Simulation summary

According to PBEsol, rhombohedral C1 Hf1 N1 V1 (R3m, rhombohedral) has a volume of 10.2 Å3/atom.